* gaseous PdCp2, name: bis(cyclopentadienyl)palladium: r2SCAN-D4//ωB97X-D3(BJ) (remark: not checked against measurements; a ground state's spin is unsure; a structure keeps a stray imaginary mode) adiabatic ionization energy 5.87 eV
* gaseous Fe(CO)3(thf), name: tricarbonyl(tetrahydrofuran)iron: ωB97M-V//ωB97X-D3(BJ) (remark: not checked against measurements; a ground state's spin is unsure) adiabatic ionization energy 5.82 eV
* gaseous InCl2(NEtMe), name: dichloro(ethylmethylamido)indium: CCSD(T)//ωB97X-D3(BJ) (remark: not checked against measurements; the ion is at best metastable) adiabatic ionization energy 8.06 eV
* gaseous Hf(OMe)3(NMe3), name: trimethoxo(trimethylamine)hafnium: ωB97M-V//ωB97X-D3(BJ) (remark: not checked against measurements) adiabatic ionization energy 3.80 eV
* gaseous CrO2H(OiPr), name: hydrido(isopropoxo)dioxochromium: CCSD(T)//ωB97X-D3(BJ) (remark: not checked against measurements; a large triples correction; spin-contaminated) first adiabatic ionization energy (cation relaxes to a rearranged structure) 7.82 eV
* gaseous CoCp(C2Me2)(CO), name: (2-butyne)(carbonyl)(cyclopentadienyl)cobalt: B2GP-PLYP-D3(BJ)//ωB97X-D3(BJ) (remark: not checked against measurements; the double hybrid and the other functionals disagree; spin-contaminated) adiabatic ionization energy 7.44 eV, adiabatic electron affinity (AEA) for forming the rearranged anion -0.63 eV
* gaseous W(CO)4(NMe3), name: tetracarbonyl(trimethylamine)tungsten: ωB97M-V//ωB97X-D3(BJ) (remark: not checked against measurements; far from the other functionals) first adiabatic ionization energy (cation relaxes to a rearranged structure) 6.80 eV
* gaseous TaCl4(NiPr2), name: tetrachloro(diisopropylamido)tantalum: r2SCAN-D4//ωB97X-D3(BJ) (remark: not checked against measurements; the ion is at best metastable) adiabatic ionization energy 7.97 eV
* gaseous SbCl(OtBu), name: (tert-butoxo)chloroantimony: ωB97M-V//ωB97X-D3(BJ) (remark: not checked against measurements) adiabatic ionization energy 7.39 eV
* gaseous AsMe2(NiPr2), name: (diisopropylamino)dimethylarsine: B2GP-PLYP-D3(BJ)//ωB97X-D3(BJ) (remark: not checked against measurements; the ion is at best metastable) adiabatic ionization energy 7.06 eV
* gaseous Si(allyl)(OMe)3, name: (allyl)trimethoxysilane: PBE0-D3(BJ)//ωB97X-D3(BJ) (remark: not checked against measurements) adiabatic ionization energy 8.12 eV
* gaseous V(vinyl)3, name: trivinylvanadium: ωB97M-V//ωB97X-D3(BJ) (remark: not checked against measurements) first adiabatic ionization energy (cation relaxes to a rearranged structure) 6.62 eV
* gaseous AlCl2(hmds), name: (bis(trimethylsilyl)amido)dichloroaluminium: PBE0-D3(BJ)//ωB97X-D3(BJ) (remark: not checked against measurements) adiabatic ionization energy 8.28 eV, EA_ad 0.90 eV, negative-ion vertical detachment energy 2.35 eV
* gaseous Cr(O)Et2, name: diethyloxochromium: ωB97M-V//ωB97X-D3(BJ) (remark: not checked against measurements) first adiabatic ionization energy (cation relaxes to a rearranged structure) 7.27 eV
* gaseous SbCl2(py), name: dichloro(pyridine)antimony: ωB97M-V//ωB97X-D3(BJ) (remark: not checked against measurements) adiabatic ionization energy 5.96 eV
* gaseous PtCl(PMe3), name: chloro(trimethylphosphine)platinum: ωB97M-V//ωB97X-D3(BJ) (remark: not checked against measurements) adiabatic ionization energy 7.62 eV